First-principles data

[PBEsol] cubic HfFeCoIn (No. 216): density = 11.74 g/cm³, mean distance to the nearest neighbour = 2.656 Å, lattice constant a = 6.135 Å, mean distance from the Hf site to its 8 nearest neighbours = 2.656 Å
[r2SCAN] molybdenum, -1.2% uniaxial strain parallel to [001]: density = 10.23 g/cm³, mean distance to the nearest neighbour = 2.725 Å, shortest distance from Mo to its first shell of neighbours = 2.725 Å, longest distance from Mo to its first shell of neighbours = 2.725 Å, mean transverse strain = 0.293 % [measured: unstrained Mo (bcc, Im-3m): density = 10.22 g/cm³ (293 K)]
[r2SCAN] rhombohedral CuAgSn6 (No. 148): density = 7.452 g/cm³, mean distance to the nearest neighbour = 2.665 Å, lattice constant a = 6.604 Å, lattice constant c = 15.64 Å, mean distance from the Cu site to its 6 nearest neighbours = 2.639 Å
[rVV10] monoclinic C10H10F4N2Pt (No. 12): density = 2.746 g/cm³, mean distance to the nearest neighbour = 1.261 Å, lattice constant a = 10.33 Å, lattice constant b = 10.06 Å, lattice constant c = 6.103 Å, β of the conventional cell = 125.0 °
[PBEsol] cubic CoV (No. 221), -0.5% uniaxial strain parallel to [110]: density = 7.837 g/cm³, mean distance to the nearest neighbour = 2.469 Å, shortest distance from V to its first shell of neighbours = 2.469 Å, longest distance from V to its first shell of neighbours = 2.477 Å, mean transverse strain = 0.184 %
[PBEsol] cubic NbMn2Ga (No. 225), ferromagnetic (111) planes stacked antiferromagnetically: density = 8.829 g/cm³, mean distance to the nearest neighbour = 2.553 Å
[PBEsol] cubic TiFeCo4 (No. 216) (remark: doubtful): density = 8.176 g/cm³, mean distance to the nearest neighbour = 2.430 Å, lattice constant a = 6.509 Å, mean distance from the Ti site to its 16 nearest neighbours = 2.729 Å
[PBEsol] Pu2Au2In (P4/mbm) (remark: not the ground state): density = 14.08 g/cm³, mean distance to the nearest neighbour = 2.907 Å, lattice constant a = 7.724 Å, lattice constant c = 3.941 Å, mean distance from the Au site to its 9 nearest neighbours = 3.002 Å
[PBEsol] Ta7Co6 mu phase: density = 14.95 g/cm³, mean distance to the nearest neighbour = 2.526 Å, lattice constant a = 4.903 Å, lattice constant c = 25.93 Å, mean distance from the Co site to its 12 nearest neighbours = 2.640 Å
[r2SCAN] orthorhombic ScSnBr5 (No. 71): density = 3.711 g/cm³, mean distance to the nearest neighbour = 2.668 Å, lattice constant a = 5.203 Å, lattice constant b = 8.811 Å, lattice constant c = 10.99 Å, mean distance from the Br site to its first shell of neighbours = 2.636 Å
[r2SCAN] tetragonal Be2CdZn2Se5 (No. 119): density = 5.063 g/cm³, mean distance to the nearest neighbour = 2.378 Å, lattice constant a = 3.892 Å, lattice constant c = 28.42 Å, mean distance from the Be site to its 4 nearest neighbours = 2.293 Å
[PBEsol] orthorhombic TiAgCoCu (No. 47): density = 8.715 g/cm³, mean distance to the nearest neighbour = 2.498 Å, lattice constant a = 3.223 Å, lattice constant b = 3.818 Å, lattice constant c = 4.307 Å, mean distance from the Ag site to its 12 nearest neighbours = 2.689 Å